Simulation summary

We ran r²SCAN on tetragonal VRh₄Al₅ intermetallic in P4/mmm and found that its net magnetic moment μ is 0.00 μB per atom.

We ran r²SCAN on monoclinic La₈PtAg₂ intermetallic in C2/m and found that its ρλ product along the least favorable axis is 35.0 ×10⁻¹⁶ Ω m².

When tetragonal praseodymium indium germanide (Pr₂InGe₂) in P4/mbm is calculated with r²SCAN, the volume-normalised absorption cross-section of a small spherical particle in water over 400–700 nm is 13 μm²/μm³ and the volume-normalised absorption cross-section of a small spherical particle in water over 700–1350 nm is 4.1 μm²/μm³.

We ran r2SCAN+rVV10 on monoclinic C₁₂H₆N₄O₂Zn in Pc and found that its E_hull is 232 meV atom⁻¹, its cohesive energy of the solid is 5.46 eV per atom and its mass per unit volume is 1.94 g/cm3.

When CH2ClF in P21 is calculated with r2SCAN+rVV10, the carbon electric field gradient (Vzz) is -5.57 ×10²¹ V/m², the (Vxx − Vyy)/Vzz at the C site is 0.74, the chlorine electric field gradient (Vzz) is 33.9 ×10²¹ V/m², the (Vxx − Vyy)/Vzz at the Cl site is 0.09, the absolute value of the nuclear quadrupole coupling constant of chlorine is 67.0 MHz and the highest pure quadrupole resonance frequency of chlorine is 33.6 MHz.

We ran r²SCAN on α-Gd₂S₃ and found that its me* along b is 0.40 mₑ, its electron m* (∥ c) is 0.44 mₑ and its electron mass parallel to the a-axis is 0.48 mₑ.

When orthorhombic lanthanum nickel antimonide (La₂Ni₉Sb) in Cmmm is calculated with r²SCAN, the mean Bader basin volume V_Bader of La is 19.5 Å^3, the mean Bader basin volume V_Bader of Ni is 13.2 Å^3 and the mean Bader basin volume V_Bader of Sb is 20.3 Å^3.

We ran r²SCAN on monoclinic sodium neptunium titanium oxide (NaNpTiO₅) in C2/c and found that its effective density of states for holes at T = 300 K is 4.6e+20 cm⁻³, its VB1–VB2 splitting in the spin channel of the VBM is 0.00 eV and its energy distance to the opposite-spin VBM is 1.87 eV.